| Formula | Symmetry | System | Method | Remark | Result |
|---|---|---|---|---|---|
| gaseous Zn(NHtBu) | - | name: (tert-butylamido)zinc | B2GP-PLYP-D3(BJ)//ωB97X-D3(BJ) | not checked against measurements; the ion is at best metastable | IE_ad 7.31 eV |
| AlN (wurtzite), Ca content 8.33% and V content 4.17% of cation sites | - | fully relaxed, single Al42Ca4V2N48 SQS | HSE06 | not checked against measurements | a-axis length 3.166 Å; c-axis lattice parameter 5.017 Å |
| gas-phase ion-pair formation e⁻ + SiEtF2 → SiF2⁻ + C2H5⁺ + e⁻ | - | - | r²SCAN-D4//ωB97X-D3(BJ) | not checked against measurements | reaction threshold energy from thermochemistry at 0 K 9.53 eV |
| amorphous InGaZnO_x (In/Ga/Zn molar ratio 3/1/1) | - | In atom (neighbours O at 2.11, 2.16, 2.25, 2.26, 2.35 and 2.36 Å; nearest metal In at 3.04 Å; 4.06 Å from the defect) at an O vacancy (charge +1; the missing O was bonded to 3 In; nearest metals In at 2.1 Å, In at 2.1 Å, In at 2.1 Å, Ga at 3.5 Å and In at 3.8 Å) | HSE06 on r²SCAN geometries | a learned potential made the glass; this form is never the stable one in HSE06 | local s spin magnetization inside the PAW sphere 0.003 electrons; p-projected spin density integrated over the atomic PAW sphere 0.001 electrons; l = 2 spin population in the atom's PAW augmentation sphere 0.000 electrons |
| vacant O site in a stack of non-crystalline Al2O3 between TiN(001) contacts with 5.2×10¹⁴ more O atoms per cm² | - | in a-Al2O3, 5.9 Å from the outermost atomic plane of the electrode at interface 1, coordinated by 3 Al, 8.6×10¹³ cm⁻² | HSE06 | one site in one model; includes a wider rearrangement of the stack; a lone defect's would differ; not checked against measurements | E_f(EF,electrode) relative to molecular O2 5.15 eV; energy to transfer this site's O into an inner interstitial site of the electrode (negative if energetically favourable) 6.88 eV; energy to transfer this site's O onto an already vacant N site of the electrode (negative if energetically favourable) 0.69 eV; O transfer energy from this site to the nearer interface (negative = favourable) 3.14 eV |
| gas-phase reaction HfI4 + cyclo[OSiH2OSiH2OSiH2OSiH2] → Hf(OSiH2OSiH2OSiH2OSiH2I)I3 | - | second reactant: a molecular model of a siloxane ring of four Si; surface modeled: silica | ωB97X-D3(BJ) | - | Hf–I interatomic distance for the bond that reacts in the first reactant 2.64 Å; Hf–I Mayer bond order in the first reactant (reacting bond) 1.26; atomic charge of Hf in the first reactant from Hirshfeld population analysis 0.39 e; internuclear distance of the reacting Si–O bond in the second reactant 1.63 Å; Mayer's bond order for the reacting silicon-oxygen bond in the second-listed reactant 1.12; q_Hirshfeld(Si) at the reaction site in reactant 2 0.5 e |
| BiZr | Cmcm | relaxed using the r2SCAN functional, a the shortest axis and c the longest | PBEsol | - | G/A (ballistic) across (111) 0.244 ×10¹⁵ S/m² |
| HfO2(-111) in the monoclinic phase, hydroxylated, with 2.3 atop and 2.3 bridge-site OH per nm² and 0.8 OH per nm² exchanged for Br | - | lateral cell area of 1.31 nm² | r²SCAN+rVV10 | - | average Bader charge on added Br atoms coordinated to 1 Hf -0.72 e; mean bonded Br-Hf interatomic distance, added Br attached to 1 Hf 2.759 Å |
| gaseous Cu(dmamp)2 | - | dmamp: 1-dimethylamino-2-methyl-2-propoxo | ωB97M-V//PBE0-D3(BJ) | - | ground-state multiplicity 2 |
| gaseous GaMe2(OSiMe3) | - | name: dimethyl(trimethylsiloxo)gallium | ωB97X-D3(BJ) | - | net Hirshfeld charge on the Ga atom 0.58 e; Hirshfeld charge on each CH3 ligand -0.14 e; Hirshfeld charge on the trimethylsiloxo ligand -0.31 e |
| InP | - | S_P defect, charge +1, atom: In with 3 P at 2.54 Å and 1 S at 2.65 Å, 2.6 Å from the defect | r²SCAN | - | QTAIM atomic charge of In in the ground state 0.88 e; change in In Bader charge relative to the perfect crystal 0.06 e |
| clean Co(0001) | - | ordered monolayer of the phosphonic acid C11H23O3P (R-PO(OH)2 → RPO3H* + ½ H2, R = undec-10-enyl), 3.81 molecules/nm², 1 per cell | optB88-vdW on rev-vdW-DF2 geometries | this kind of calculation missed its lab check; such changes were mostly too negative; noisy by about 0.05 eV | work function change upon coating -1.25 eV |
| dissociation of adsorbed CH3CHCH into CH2CHCH* and H* on Si-terminated t-WSi2(112) (tetragonal) | - | - | harmonic transition-state theory on rev-vdW-DF2 | this method missed its lab check on barriers | lg(k_fwd/s⁻¹) at 200 °C 5.8; lg(k_fwd/s⁻¹) at 300 °C 6.8; lg(k_fwd/s⁻¹) at 400 °C 7.6; log₁₀(k_−1/s⁻¹), reverse step, per site with θ = 1 for each reacting adsorbate, T = 300 °C 4.6 |
| the reaction Mo(NH2)(OH)* → Mo(NH)(OH)* + H* on Mo/N-terminated β-Mo2N(001) | - | - | rev-vdW-DF2 | this method missed its lab check; the program warned about an electronic state | ETS − EIS, with the adsorbed reactant as initial state 1.11 eV |
| amorphous InGaZnO_x (In/Ga/Zn molar ratio 4/2/3) | - | In atom (neighbours O at 2.06, 2.17, 2.18 and 2.31 Å; nearest metal Zn at 3.01 Å; 2.12 Å from the defect) with the most spin in its sphere at an O vacancy (charge +1; the missing O was bonded to 3 In and 1 Zn; nearest metals Zn at 2.0 Å, In at 2.1 Å, In at 2.5 Å, In at 3.0 Å and Zn at 3.6 Å) | HSE06 on r²SCAN geometries | a learned potential made the glass; it may ionize in a larger cell; this form is never the stable one in HSE06 | local s spin magnetization inside the PAW sphere 0.095 electrons; p-projected spin density integrated over the atomic PAW sphere 0.043 electrons; l = 2 spin population in the atom's PAW augmentation sphere 0.009 electrons |
| Ni/1H-WS2 monolayer with one upper-face S monovacancy (one Ni atom, no substrate) | - | at the saddle point for penetration through the sheet | r²SCAN+rVV10 | - | sheet distortion energy (E_dist) 3.52 eV |